First-principles data

r2SCAN+D3(BJ)+SOC run on Sc5SbSe4 (C2/m, #12) finished: DOS near E_F (about ±0.4 eV) = 0.569 states/eV per atom
vdW-DF-C09 run on SrPdMnGe2 (I-4m2), neutral Mn-on-Pd antisite, 25-atom cell finished: DOS near E_F (about ±0.4 eV) = 0.608 states/eV per atom, maximum local spin moment = 3.367 Bohr magnetons
hybrid DFT (HSE06) run on In3Sc10Sb3 (P-62m, #189), point defect Vac_In^{0}, calculated in a cell of 32 atoms finished: DOS near E_F (about ±0.4 eV) = 0.570 states/eV per atom
r2SCAN+SOC run on Ir3RuSi2 (Pmc21, #26), point defect Ni_Si (10-fold site), 6.25% Ni doping finished: DOS near E_F (about ±0.4 eV) = 0.548 states/eV per atom
hybrid DFT (HSE06) run on Ga4Zn2Ta (I4/mmm, #139), point defect Pb_Ga, 1 in every 16 substituted finished: DOS near E_F (about ±0.4 eV) = 0.325 states/eV per atom
hybrid DFT (HSE06) run on AgCu3Sb4 (Cm, #8) finished: DOS near E_F (about ±0.4 eV) = 0.327 states/eV per atom
hybrid DFT (HSE06) run on Rh3BaGe2 (Imma, #74), point defect Ga_Ge, 1 in every 12 substituted finished: DOS near E_F (about ±0.4 eV) = 0.322 states/eV per atom
DFT-LDA run on AlCoSi (F-43m, #216), point defect Al_Si^{0}, calculated in a cell of 24 atoms finished: DOS near E_F (about ±0.4 eV) = 0.642 states/eV per atom
WC run on Pt3Ni2Co2Mn (Cm, #8) finished: DOS near E_F (about ±0.4 eV) = 1.095 states/eV per atom, spin polarization ratio near the Fermi energy = -49.96 %, maximum local spin moment = 3.656 Bohr magnetons
DFT (PBEsol) run on Zn2Ni6C (P4/mmm, #123), point defect B_C, 1 in every 4 substituted finished: DOS near E_F (about ±0.4 eV) = 0.696 states/eV per atom
DFT (PBEsol) run on UPdSn (P63/mmc), neutral Pd vacancy, 36-atom cell finished: DOS near E_F (about ±0.4 eV) = 1.525 states/eV per atom, spin polarization ratio near the Fermi energy = 50.15 %, total spin magnetic moment of the cell = 32.43 Bohr magnetons, maximum local spin moment = 2.103 Bohr magnetons
SCAN run on Ge2SiC (R3m, #160), point defect Ga_Si (next to 3 C and 1 Si), 12.5% Ga doping finished: DOS near E_F (about ±0.4 eV) = 0.106 states/eV per atom
DFT (PBEsol) run on W2Nb3TaC3 (P3m1, #156), point defect Nb_Ta^{0}, calculated in a cell of 36 atoms finished: DOS near E_F (about ±0.4 eV) = 0.392 states/eV per atom
DFT (r2SCAN) run on CdAg2Ca5 (Fmmm, #69), point defect Hg_Ag, 1 in every 8 substituted finished: DOS near E_F (about ±0.4 eV) = 0.675 states/eV per atom
HISS run on MnGa4 (R-3m), Ti substituting for Ga, 1 in 24 finished: DOS near E_F (about ±0.4 eV) = 0.233 states/eV per atom, spin polarization ratio near the Fermi energy = 0.54 %, total spin magnetic moment of the cell = 1.791 Bohr magnetons, maximum local spin moment = 3.002 Bohr magnetons
r2SCAN+D3(BJ) run on GaHf4N2 (P21/m, #11) finished: DOS near E_F (about ±0.4 eV) = 0.329 states/eV per atom
rMGGAC run on RuN2 (Pnnm, #58) finished: DOS near E_F (about ±0.4 eV) = 0.393 states/eV per atom
HSE06+D3(BJ) run on Te3As4 (R-3m, #166), point defect Vac_As^{0} (6-fold site), calculated in a cell of 49 atoms (remark: doubtful) finished: DOS near E_F (about ±0.4 eV) = 0.237 states/eV per atom
hybrid DFT (HSE06) run on Ag2CoSc3 (Cmmm, #65) finished: DOS near E_F (about ±0.4 eV) = 0.547 states/eV per atom
DFT (PBEsol) run on AlTi3C2 MAX phase, point defect Cl_C, 1 in every 16 substituted finished: DOS near E_F (about ±0.4 eV) = 0.367 states/eV per atom
DFT (r2SCAN) run on Fe3Mg2P (R-3m, #166), point defect In_Mg, 6.25% In doping (remark: not the ground state) finished: DOS near E_F (about ±0.4 eV) = 0.600 states/eV per atom, spin polarization ratio near the Fermi energy = -39.36 %, total spin magnetic moment of the cell = 45.49 Bohr magnetons, maximum local spin moment = 2.147 Bohr magnetons
hybrid DFT (HSE06) run on In4TeS (C2/m, #12) finished: DOS near E_F (about ±0.4 eV) = 0.233 states/eV per atom
r2SCAN+D4 run on Sr3Zn3Al (P-1) finished: DOS near E_F (about ±0.4 eV) = 0.652 states/eV per atom
DFT (PBEsol) run on Ga5InSr3Ba2 (P-6m2, #187), point defect Cd_Ga (3-fold site), 1 in every 20 substituted finished: DOS near E_F (about ±0.4 eV) = 0.584 states/eV per atom